compound & space group & functional & result & observed \\
\hline
Be6 Cd23 Ge1 Se30 & P1 & HSEsol & ΔE$_f$ -0.72 eV per atom & - \\
Sr6Zn2O & P21/c & r2SCAN+rVV10 & calculated E$_{gap}$ 0.00 eV & - \\
geikielite (MgTiO$_3$) & R$\bar{3}$ & an optimally tuned hybrid (PBE-based) & calculated direct–fundamental bandgap difference (optimally tuned hybrid functional) 0.02 eV; short-range HFX fraction α$_{SR}$ (tuned) 25.2 %; spread of the WF selected for tuning 1.00 Å² & - \\
Mg1 Na6 O36 Ru5 Sr18 & P$\bar{3}$ & r²SCAN & ΔE$_f$ -2.41 eV per atom & - \\
cubic perovskite SrGeO$_3$ & - & r2SCAN (on a learned potential's structures, which DFT didn't relax again where its forces were small, with any size correction from that potential's own relaxations) & oxygen vacancy migration energy for three-dimensional diffusion 0.52 eV & - \\
cubic BAs & F-43m & HSE06 & calculated E$_{gap}$ 1.83 eV & band gap 1.82 eV (zincblende) \\
Fe1 Pr2 Ru1 Si2 & P$\bar{4}$m2 & r²SCAN & atomic volume 20.4 Å^3/atom & - \\
N1 O2 Zr5 & C2/c & LDA & D$_{calc}$ 7.28 g/cc; energy above the convex hull of competing phases 48 meV atom⁻¹; total density of states (TDOS) at E$_F$ 0.45 per eV per atom & - \\